InGa2AlO6 (R3, No. 146) was studied in B3LYP (remark: doubtful: it includes the strain energy of another functional's geometry), where its energy of mixing from Ga3AlO6 and In3AlO6 in the R3 structure equals 17.16 meV/atom.